gaseous PdCp(allyl), name: (allyl)(cyclopentadienyl)palladium
functional: ωB97X-D3(BJ)
shortest centre–ligand Pd–C bond distance: 2.076 angstrom
longest Pd–C distance from the central atom to a ligand: 2.432 angstrom
Cp-Pd-allyl angle: 174 degrees

gaseous PdCp(allyl)⁻, doublet, rearranged, anion of: (allyl)(cyclopentadienyl)palladium
functional: ωB97X-D3(BJ)
shortest Pd–C distance: 2.128 angstrom

gaseous PdMe2(cod), cod: 1,5-cyclooctadiene
functional: PBE0-D3(BJ)
shortest Pd-C distance, centre to ligand: 2.043 angstrom
max. Pd-C bond length (central atom to ligand): 2.299 angstrom
IAO charge on the central Pd: 0.63 e
q(Pd) of the central atom from Bader analysis: 0.37 e

gaseous PdCp(OH), name: (cyclopentadienyl)(hydroxo)palladium
functional: ωB97X-D3(BJ)
remark: a ground state's spin is unsure
shortest centre–ligand Pd–C bond distance: 2.275 angstrom
longest Pd–C distance from the central atom to a ligand: 2.367 angstrom
d(Pd–O): 1.929 angstrom
angle between the Pd–Cp centroid vector and the Pd–O bond: 157 °

gaseous Pd(allyl)⁺, singlet, cation of: (allyl)palladium
functional: ωB97X-D3(BJ)
shortest centre–ligand Pd–C bond distance: 2.111 angstrom
longest Pd–C distance from the central atom to a ligand: 2.136 angstrom

gaseous Pd(allyl)⁻, singlet, rearranged, anion of: (allyl)palladium
functional: ωB97X-D3(BJ)
shortest Pd–C distance: 2.043 angstrom

gaseous PdCp(OH)⁻, doublet, anion of: (cyclopentadienyl)(hydroxo)palladium
functional: ωB97X-D3(BJ)
shortest centre–ligand Pd–C bond distance: 2.206 angstrom
longest Pd–C distance from the central atom to a ligand: 3.010 angstrom
d(Pd–O): 2.017 angstrom
angle between the Pd–Cp centroid vector and the Pd–O bond: 158 °

gaseous Pd(allyl)F⁺, doublet, cation of: (allyl)fluoropalladium
functional: ωB97X-D3(BJ)
shortest centre–ligand Pd–C bond distance: 2.159 angstrom
longest Pd–C distance from the central atom to a ligand: 2.176 angstrom
d(Pd–F): 1.851 angstrom
F-Pd-allyl angle: 177 degrees

gaseous PdCp⁻, singlet, rearranged, anion of: (cyclopentadienyl)palladium
functional: ωB97X-D3(BJ)
shortest Pd–C distance: 2.145 angstrom

gaseous Pd(allyl)F⁻, doublet, anion of: (allyl)fluoropalladium
functional: ωB97X-D3(BJ)
shortest centre–ligand Pd–C bond distance: 2.079 angstrom
longest Pd–C distance from the central atom to a ligand: 2.249 angstrom
d(Pd–F): 2.056 angstrom
F-Pd-allyl angle: 174 degrees